First-principles data

Calculations on the aluminum (111)–1L-Bi2Se3 interface with r²SCAN+rVV10 with HSE06 band edges (remark: this method failed a lab check: a barrier's change between two contacts, against spectra) yield an electron barrier of -0.976 eV and a hole barrier of 1.748 eV. Calculations on a diruthenium phosphide/InGaP2 (110) Schottky contact with r²SCAN with HSE06 band edges (remark: this method failed its lab check) yield an electron barrier of 0.55 eV.